Computed values

| formula | space group | system | expt. | theory | remark | electron affinity [eV] |
|---|---|---|---|---|---|---|
| GdO₃Sc(001) | P2₁/m, #11 | 12.0 Å thin film | - | r²SCAN | - | 1.78 |
| Se₂Sn | R3̄m, #166 | 2D sheet, 2-layer-thick film | Se2Sn (P-3m1): electron affinity 5.18 eV (n-type) | r2SCAN+D3(BJ) | - | 5.43 |
| BrSbTe | P3m1, #156 | 2D sheet, 3-layer-thick film | - | LDA | doubtful | 6.19 |
| SrZnAsF | P4/nmm | (100) surface, 8.1 Å film | - | PBEsol | - | 2.59 |
| F₂H₃K₅(010) | C2/m, #12 | 7.7 Å thin film | - | r²SCAN | - | 0.47 |
| Al₂Ca₃O₆(101) | I4/mmm, #139 | 3.6 Å thin film | - | PBEsol | - | 2.31 |
| YAgSnTe3 | P21/m | (010) surface, 8.5 Å film | - | PBEsol | - | 4.33 |
| BaP₂Zr(112̄0) | R3̄m, #166 | 3.9 Å thin film | - | r²SCAN | - | 2.63 |